Calculated properties

Si_2O≡Si dangling bond near the Si(001)/HfSiO4 interface, 0.6 Å into the Si from interface 2, the lower (001) face of Si against HfSiO4, total charge 0, reaction: Si• + H2S → Si-SH + H; HSE (remark: one path at one site in one model; the bonds that change differ from those named; the released atom ends up bonded, not free; not checked against measurements); energy of the transition state relative to the neutral dangling bond alone and H2S in the gas 1.41 eV; energy of the final state relative to the neutral dangling bond alone and H2S in the gas 0.53 eV